Simulation summary

At the r2SCAN level, AlHf3N [Cmcm] shows a mass density of 11.55 g/cm³, a ΔE vs. competing phases of -37 meV per atom, a crystal binding energy relative to isolated atoms of 6.60 eV/atom and a N(E_F) of 0.46 per eV per atom. Experimentally, AlHf3N (phase not stated) has a density of 11.2 g/cm³ (ceramic).

According to r²SCAN+rVV10, NdSbZr [I4/mmm] has a shear modulus of 41 GPa and a modulus of elasticity of 105 GPa.

At the HSE06 level, BaCaO2 [R-3m] shows a calculated energy band gap of 3.90 eV.

According to r2SCAN, Co3Si2Sn [P1] has a compression modulus of 144 GPa.

According to PBEsol, NaTl-type LiZn has a mass density of 4.33 g/cm³, a ΔE vs. competing phases of -21 meV per atom and a N(E_F) of 0.30 per eV per atom.

According to r²SCAN+rVV10, Be2Th [P6/mmm] has a mass density of 7.76 g/cm³, a ΔE vs. competing phases of 250 meV per atom, a crystal binding energy relative to isolated atoms of 4.58 eV/atom and a N(E_F) of 0.92 per eV per atom.

According to r2SCAN, the Al8NiSc2(001) surface [P4/mmm] (no spin) has a surface energy per unit area of 1.46 J/m2.

At the r²SCAN+U level, Sr8Cu7CdF32 [Immm] (remark: the magnetic order is undecided) shows a magnetic moment of 0.02 Bohr magnetons per atom.

According to r2SCAN, the Ga2Ir3Y(20-21) surface [P6/mmm] (remark: on (20−21), with the saddle 0.88 eV below the gas) has a kinetic barrier to dissociative adsorption of H2O gas with the r2SCAN meta-GGA of 0.00 eV.

At the r²SCAN+rVV10 level, Nb2NiS5 [Cmcm] shows a ΔE_f of -1.04 eV/atom.

At the r2SCAN level, AgAsCu2S4 [Pmn21] shows a CB to CB+1 separation ΔE at the CBM k-point of 0.48 eV, a minimum energy spacing between the highest and second-highest valence bands near the band edge of 0.00 eV, a m_h* along the lightest direction of 0.96 m_0, a largest principal effective mass of holes of 1.49 m_0, an absolute VBM offset between spin channels of 0.00 eV and a vertical energy spacing from the valence band edge to the next band below of 0.01 eV.

According to r²SCAN+rVV10, GaSe3Y4 [Pm-3m] has an equilibrium crystal shape (ECS) elongation of 1, an ECS flatness of 1, a largest {hkl} Wulff area fraction of 100 %, a mean specific surface energy of the Wulff polyhedron of 0.846 J/m2 and a formation energy at a particle size of 5 nm of -1.596 eV/atom.